- NiCo2Si6 [I4/mmm, tetragonal], (100) facet, 3.8 Å film: PBEsol γ_surf 1.81 J m⁻²
- CdNa2Cl4 [Pbam, orthorhombic]: TPSS (remark: doubtful: it includes the strain energy of another functional's geometry) ΔE_f -1.53 eV per atom
- CoNiB [Ima2], (010) surface, 9.9 Å film: PET-OMat-S (machine-learned potential) γ_surf 2.88 J m⁻²
- Ta2ZrC3 [P-3m1, trigonal], (10-10) facet, 8.3 Å film: PET-OMat-S (machine-learned potential) γ_surf 3.34 J m⁻²
- HfTaNbC3 [I4mm], neutral C interstitial, 30-atom cell, from the pure elements: MACE-MPA-0 (machine-learned potential) energy of formation 4.72 eV
- GeSi5 [I-4m2, tetragonal]: PBEsol unit-cell edge length a 3.872 Å, unit-cell edge length c 16.37 Å
- ordered Hf0.5Zr0.5O2 [Cmmm, orthorhombic], neutral Hf-site vacancy, 24-atom cell: RPBE theoretical energy of the lowest unoccupied state relative to the highest occupied state 0.000 eV
- InAl2Sb3 [P3m1], (11-20) surface, 4.5 Å film: PBE0@PBE theoretical direct gap E_g,dir 2.602 eV
- Pd7Li [Fm-3m, cubic], Mg substituting for Li, 1 in 4: PBEsol (remark: doubtful) substitutional energy -0.90 eV
- V2W3 [C2/m], (110) surface, 4.1 Å film: optB88-vdW D(E) averaged from about 0.2 eV below to about 0.2 eV above E_F 1.140 states/eV per atom
- ordered InTe0.75S0.25, 2D form: PBEsol (remark: doubtful) ionisation energy 5.15 eV
- SnGeSi4 [Imm2, orthorhombic], (010) facet, 6.0 Å film, hydrogen-capped: WC (remark: doubtful: it includes the strain energy of another functional's geometry) surface energy referenced to the bulk and molecular H2 0.195 J m⁻²
- LiScTe2 [R3m], (11-20) surface, 4.6 Å film: PBEsol average distance from each atom to its closest neighbor 2.752 Å, vertical distance between the film's topmost and bottommost nuclei 2.647 Å, minimum interatomic distance 2.703 Å
- zinc-blende titanium carbide [F-43m, cubic], (110) facet, 10.0 Å film: HSE06 E_vac − E_CBM 3.05 eV
- silicon, (001) facet, 9.5 Å film, hydrogen-capped: PBEsol E_vac − E_CBM 3.87 eV
- Ca4CdO5 [Immm]: PBEsol D_calc 4.350 g cm⁻³, average distance from each atom to its closest neighbor 2.367 Å, unit-cell edge length a 3.374 Å, unit cell dimension b 4.764 Å, unit-cell edge length c 16.75 Å, mean bond length at the Ca site for 6-fold coordination 2.377 Å
- ordered Hf0.5Ti0.5GeSi [C2, monoclinic], (100) facet, 6.5 Å film: LDA D(E) averaged from about 0.2 eV below to about 0.2 eV above E_F 0.582 states/eV per atom
- half-Heusler BiCoHf: r²SCAN unit-cell edge length a 6.143 Å
- InGaAl4P6 [C222], neutral P vacancy (next to 4 Al), 24-atom cell, from the pure elements: PET-OMat-S (machine-learned potential) energy of formation 3.81 eV
- rock-salt CrN [Fm-3m], (110) surface, 4.3 Å film: RPBE (remark: not the ground state; doubtful: it includes the strain energy of another functional's geometry) γ_surf 1.71 J m⁻²
- ordered InSe0.5S0.5 [P-3m1, trigonal]: PBE+D3(BJ) directionally averaged hole effective mass (harmonic mean) 0.185 m0, Hill shear modulus 15.12 GPa, Hill-averaged Young's modulus 38.53 GPa, C11 67.25 GPa, C12 22.40 GPa
- WGeSi [I4mm], (110) surface, 11.6 Å film: r²SCAN D(E) averaged from about 0.2 eV below to about 0.2 eV above E_F 0.570 states/eV per atom
- TiVMnFe [P4mm], (110) surface, 8.1 Å film: PBE (remark: doubtful: it includes the strain energy of another functional's geometry) γ_surf 2.75 J m⁻²
- PtZrS2Se2 [Pm, monoclinic]: rev-vdW-DF2 volume 21.8 A^3/atom